Simulation summary

| compound | symmetry | case | functional | remark | result |
|---|---|---|---|---|---|
| Zr$_3$IrN | Cmcm, orthorhombic | neutral N vacancy ($\mathrm{V_{N}}$), 30-atom supercell, elemental reference states | HSE06 | doubtful: it includes the strain energy of another functional's geometry | formation energy 4.19 eV |
| (100)-oriented WMo$_{10}$ surface | C2/m, monoclinic | thickness t = 9.5 Å | HSE06 | - | work function 4.33 eV |
| Pt4S4Se3Te | P3m1 | Ga substituting for Pt (next to 6 Se), 1 in 12 | optB88-vdW | - | density of states within about 0.4 eV of the Fermi level 0.224 states/eV per atom |
| Hg$_8$STe$_7$ | Fmm2, orthorhombic | Hg-site Al ($\mathrm{Al_{Hg}}$) (site 2 of 4), 1 of 16 replaced | r²SCAN | - | lattice constant a 9.198 Å; lattice constant b 18.36 Å; lattice constant c 12.92 Å; mean distance from the doped site to its 4 nearest neighbours 2.657 Å; change in volume per atom -0.198 % |
| InGaAl2N4 | P3m1 | neutral nitrogen-site vacancy (site 5 of 8), supercell size: 48 atoms | r²SCAN | - | mean outward shift of the defect site's first shell of neighbours 0.018 Å; largest shift of a host atom 0.191 Å |
| YZr2Ni9 | R-3m | - | PBEsol | - | elastic constant C33 311.5 GPa; elastic constant C44 68.50 GPa; Poisson's ratio (Hill average) 0.317; longitudinal speed of sound in a polycrystal 5.806 km/s; transverse speed of sound in a polycrystal 3.003 km/s; elastic Debye temperature 423.8 K |
| Rh$_3$InGaS$_2$ | R-3m, rhombohedral | - | AM05 | - | formation energy -0.49 eV per atom |
| Y$_4$S$_3$O$_4$ | Amm2, orthorhombic | neutral Y vacancy ($\mathrm{V_{Y}}$) (site 1 of 3), 33-atom supercell | BEEF-vdW | doubtful: the moment doesn't fit the electron count, so bands are partly filled on this k-mesh | calculated widest gap near the Fermi level 1.973 eV; calculated gap between filled and empty levels 0.000 eV |
| HfSSe | C2/c, monoclinic | sheet, 2-layer | r2SCAN+D3(BJ) | doubtful | mean electron effective mass 0.43 electron masses |
| A15 W$_3$Si | - | neutral Si vacancy ($\mathrm{V_{Si}}$), 32-atom supercell | r2SCAN+D3(BJ)+SOC | - | density of states within about 0.4 eV of the Fermi level 0.401 states/eV per atom |
| Y$_3$RhGa$_3$Sn$_2$ | - | (10-10) film, ~12 Å thick, indexed on the ordered crystal's axes | r²SCAN | - | work function 3.43 eV |
| Pb$_5$SSe$_2$Te$_2$ | Immm, orthorhombic | - | PBEsol | - | bulk modulus 50 GPa |